UY3O7 (space group #63) was studied in r2SCAN+U shifted to the HSE06 gap, where its refractive index at long wavelengths equals 2.01, its electronic permittivity equals 4.03, its refractive index at 589 nm equals 2.05, its birefringence at long wavelengths equals 0.076, its birefringence at 589 nm equals 0.079 and its Abbe number equals 35.
Within r2SCAN shifted to the HSE06 gap, ZnCdPbF6 (space group #163) is found to have a refractive index at long wavelengths of 1.62, an electronic permittivity of 2.63, a refractive index at 589 nm of 1.64, a birefringence at long wavelengths of 0.010, a birefringence at 589 nm of 0.009 and a Abbe number of 41.